Calculated properties

According to r2SCAN, the (010) surface of K4P2S6·4H2O (P21/c) (ending in K over KS) has a K surface-atom displacement along the outward normal, referenced to the slab center of -0.44 Å. At the r2SCAN level, the (001) surface of orthorhombic tantalum(V) nitride (a half layer of TaN termination above N, from the bulk band edges) shows an EA of 3.86 eV. At the r2SCAN level, a dilute solid solution of rhodium in N2TaTi (P4/mmm, No. 123) (remark: it replaces Ta; with a chemical potential of -1.56 eV for the replaced atom) shows an impurity solution energy relative to its pure element of 1.69 eV. According to r²SCAN with HSE06 band edges, Cr_Cu in Cu2HgS3SiTe (Cm, No. 8) has a charge-state transition level (+1/0) referenced to the VBM of 0.95 eV, a charge-state transition level (+1/0) under the CBM of 0.26 eV, a charge-state transition level (0/-1) referenced to the VBM of 1.07 eV and a charge-state transition level (0/-1) under the CBM of 0.14 eV. At the r²SCAN with HSE06 band edges level, Al on Te's site in TeSeO4 (Cc) (remark: further charges may be stable) shows a no-phonon line energy for hole trapping by the defect in charge state -3 of 2.48 eV, a relaxation energy E_rel (hole capture, initial charge -3) of 0.78 eV, an average vibrational quantum for hole capture by a center of charge -3 of 57 meV, a crossing-point barrier for nonradiative multiphonon hole capture by the center in charge state -3 of 0.93 eV, an emission peak energy for radiative hole capture in charge state -3 of 1.70 eV and an emission FWHM at room temperature for hole capture in charge state -3 of 0.56 eV. At the r²SCAN with HSE06 band edges level, Zn_Si in clinopyroxene zinc metasilicate (C2/c, No. 15) (in the growth limit that most favours this defect) (remark: further charges may be stable) shows a formation energy (charge 0, Fermi level at VBM) of 4.17 eV, a formation energy (charge -1, Fermi level at VBM) of 5.22 eV and a formation energy (charge -2, Fermi level at VBM) of 7.98 eV. According to DD-RSH-CAM, V_Te in GeRhTe (Pbca, No. 61) has a charge-state transition level (+2/+1) referenced to the VBM of 0.19 eV and a charge-state transition level (+2/+1) under the CBM of 0.31 eV. At the HSE06 level, hafnium diffusing interstitially in bixbyite indium sesquioxide (q = +4) (remark: In r2SCAN a form with the displaced host atom further from the guest, or the host further rearranged, lies up to 0.9 eV below the lowest compact form) shows a ΔE_m for 3D migration of 1.45 eV. At the HSE06 level, the O_As–Se_As center in gallium(III) arsenide (remark: shallow levels aren't counted) shows a highest stable q of 2 e. At the r2SCAN level, the (011) surface of orthorhombic yttrium molybdate (Pbcn, No. 60) (2 O (out of 3 O) termination above Mo (out of MoO), O (out of MoO), O, O, O, O, O (out of 3 O), O, Y2Mo2, 6 O, Y2Mo2, O, 3 O, O, O, O, O, MoO, MoO, O, O, O, O, 3 O and O) shows a calculated surface bandgap E_g of 4.02 eV. At the r2SCAN level, Cl on S's site next to Ta on Mo's site in 2H-MoS2 (P63/mmc) shows an energy of the lowest-lying structure found with net charge 0 and pair distance 3.98 Å, referenced to the closest pair of 0.23 eV, an energy of the lowest-lying structure found with net charge 0 and pair distance 4.61 Å, referenced to the closest pair of 0.45 eV and an energy of the lowest-lying structure found with net charge 0 and pair distance 5.08 Å, referenced to the closest pair of 0.24 eV. According to HSE06, the (110) surface of purpurite (manganic phosphate) (O termination above O and P, from the bulk band edges) has an IP of 9.97 eV.